formula & symmetry & case & method & remark & result \\
\hline
TaN & P-62m, #189 & Pd$_{\mathrm{N}}$, rich limits set by the pure elements or spontaneous vacancies, ignoring other compounds & DFT (r2SCAN) & not checked against measurements; may not be converged with the cell's size & heat of solution of bulk palladium at the Ta-rich limit 5.53 eV; heat of solution of bulk palladium at the N-rich limit 8.23 eV \\
β-Si3N4(0001) with 6.0 NH2 and 6.0 NH per nm² & - & C atom (in a molecule with no bond to the surface; bonded to N and 2 C; C-N 1.35 Å, C-C 1.39 to 1.41 Å) of intact adsorbed benzotriazole, coverage 0.67 per nm² & r²SCAN on r²SCAN+rVV10 geometries & - & atoms-in-molecules (AIM) charge on C in the ground state 0.39 e; final-state partial charge on C from Bader analysis, including the charge of the core hole -0.80 e; ΔN$_{Bader}$ of the adsorbate (core-hole state minus ground state, overestimates charge transfer) 0.08 \\
rearranged form of bare monoclinic HfO2(001), then modified (O replaced by 2 F: 11.4 per nm²) & - & recoil ejection of HfF from the surface, kick along the outward normal to the group HfF as a whole with ligands that it shared with its neighbours, which has 2 Hf-O, 4 Hf-F and 1 F-Hf bonds to the surface and whose Hf lies 1.22 Å below the highest atom, 1.06 nm² cell at 0 K, one trajectory after a recoil of 20.23 eV & r²SCAN molecular dynamics & may be off, as the trajectory didn't conserve energy well & ΔE$_{pot}$(t = 13.36 fs) 2.38 eV; ΔE$_{pot}$(t = 24.59 fs) 4.12 eV; ΔE$_{pot}$(t = 39.11 fs) 6.32 eV; ΔE$_{pot}$(t = 55.69 fs) 8.19 eV; ΔE$_{pot}$(t = 76.81 fs) 8.82 eV; ΔE$_{pot}$(t = 101.27 fs) 11.03 eV \\
Zn atom dissolved interstitially in amorphous Ni$_{60}$Nb$_{40}$ & - & relaxed from the largest voids, mean over sites & PBEsol on r²SCAN geometries & not checked against measurements; a learned potential made the glass & solution energy relative to bulk Zn 0.48 eV; saddle-point solution energy of the lowest-barrier hop vs. bulk Zn 1.73 eV \\
CO adsorbed on bare Si(111), with adatoms and rest atoms (2×2) & - & coverage 0.65 per nm², reacted: its C on 2 Si, inserted into a surface bond, and in the surface 1 Si-Si bond opened & RPBE-D3//r²SCAN+rVV10 & the same calculation in r2SCAN+rVV10 missed its lab check; other products may be lower & ΔE$_{ads}$, reactive, from the gas phase (exothermic < 0) -0.51 eV \\
Ta & P4$_{2}$/mnm, #136 & diffusion of interstitial B & RPBE on rescaled r²SCAN geometries & the same calculation in r2SCAN missed its lab check on diffusivities & 3D migration energy barrier E$_{m}$ without zero-point correction 1.01 eV; 3D diffusion barrier with r2SCAN zero-point correction 0.98 eV \\
Ge & - & V$_{\mathrm{Ge}}$-F$_{\mathrm{i}}$ pair, at the measured lattice, charge -1, spin 1, about Cs symmetry, nucleus: Ge with 4 Ge at 2.45 to 2.48 Å, 6.68 Å from the atom with the most spin, mean of 2 alike & hybrid DFT (HSE06) & the ground state is unsure; probably depends on the cell's size; the isotropic part lacks core polarization & isotropic component of the germanium-73 hyperfine tensor -7.82 MHz; anisotropic ⁷³Ge hyperfine coupling constant b (A∥ = a + 2b) -0.55 MHz \\
elementary step SiH$_{4}$* + F* ⟶ SiH$_{3}$* + HF* on F-precovered Rh(111) at 11.9 F per nm² & - & 1.01 nm² cell & RPBE//rev-vdW-DF2 & an adsorbed state may be short-lived; a lower path, on which other bonds change too, may exist & reverse E$_{a}$ relative to isolated adsorbed products 2.93 eV \\
α-Al$_{2}$O$_{3}$ & R-3c, #167 & Ga$_{\mathrm{Al}}$-Cu$_{\mathrm{i}}$ pair, charge 0, spin 1/2, about C3 symmetry, nucleus: Ga with 3 O at 1.91 to 1.92 Å and 1 Cu at 2.10 Å, part of the defect and with the most spin & r²SCAN on HSE06 geometries & this charge is never the stable one & ⁶⁹Ga nuclear quadrupole coupling eQV_zz/h -52.6 MHz; spin density integrated over the atom's Voronoi cell 0.325 electrons \\
pristine (-111) facet of m-ZrO$_{2}$ & - & C atom (bonded to 2 H, O and C; one of 4 alike) of intact adsorbed Si(OEt)4, coverage 0.75 per nm² & r²SCAN on r²SCAN+rVV10 geometries & - & atoms-in-molecules (AIM) charge on C in the ground state 0.43 e; final-state partial charge on C from Bader analysis, including the charge of the core hole -0.58 e; ΔN$_{Bader}$ of the adsorbate (core-hole state minus ground state, overestimates charge transfer) 0.15; max–min spread in initial-state C 1s chemical shifts among like atoms 0.15 eV \\
α-cristobalite SiO$_{2}$(101) surface with 4.9 single silanol groups per nm² & - & band of the antisymmetric N-C stretch of CH3 bonded to N (3 modes per cell) at the reacting site after the step La-O-H* + Hf(NMe2)4 → La-O-Hf(NMe2)3* + HNMe2 (earlier: LaCp3 binds at O-H and loses Cp as CpH, then H2O replaces the grafted group's Cp with OH, releasing CpH (twice)), 1.6 nm² cell & rev-vdW-DF2 & such values missed their lab check in r2SCAN+rVV10; other bonds also changed, which the equation doesn't show; the product may have lower forms & intensity-weighted band centre (harmonic) 1142 cm-1 \\
loss of one H atom from adsorbed HN(CH$_{3}$)$_{2}$ to the surface, forming N(CH$_{3}$)$_{2}$* and H*, on Al-terminated Ni$_{2}$Al$_{3}$(10-11) & - & - & r²SCAN+rVV10//rev-vdW-DF2 & not checked against measurements & surface reaction energy ΔE, each adsorbate in its own cell -0.66 eV \\
zinc-blende GaAs & F-43m & interstitial C, neutral, 2 unpaired electrons & DFT-PBEsol & its small supercell probably lowers the symmetry; from a small supercell, whose images affect the defect strongly & on-site force constant of C along the softest direction 2.1 eV/Å²; on-site IFC of C (intermediate axis) 19.2 eV/Å²; largest eigenvalue of the on-site force-constant matrix of C 24.1 eV/Å² \\
HfZrO4 & Pc & Rh on Hf's site, polar orthorhombic phase, Hf and Zr in alternate (001) planes, charge +1, spin 1, about C1 symmetry, nucleus: O with 1 Rh at 2.04 Å, 2 Zr at 2.14 to 2.27 Å and 1 Hf at 2.40 Å, 2.04 Å from the atom with the most spin & r²SCAN on HSE06 geometries & in a test radical the isotropic part was over 25% off the all-electron value & ¹⁷O isotropic hyperfine coupling constant -10.6 MHz; ¹⁷O anisotropic HFCC A$_{aniso}$ (A∥ = A$_{iso}$ + 2A_aniso) -7.20 MHz \\
fcc Ir symmetric tilt Σ5 (210)/[001] GB with P solute & - & substituting for Ir 1.2 Å from the boundary plane, one solute atom per 0.83 nm² & DFT (r2SCAN) & this method missed its lab check & E$_{seg}$ relative to a substitutional site in bulk Ir (negative if bound) -2.19 eV \\
zinc- and zirconium-codoped wurtzite GaN, with 8.33% and 8.33% of cation sites occupied, respectively & - & (0001) film at +2% biaxial strain, one quasi-random Ga40Zn4Zr4N48 cell, single domain & DFT (r2SCAN) & not checked against measurements & piezoelectric coefficient e$_{33}$ 1.42 C/m²; piezoelectric coefficient e$_{31}$ -0.27 C/m²; piezoelectric coefficient e$_{15}$ -0.16 C/m²; substrate-clamped piezoelectric coefficient (e$_{31}$,f) -0.72 C/m² \\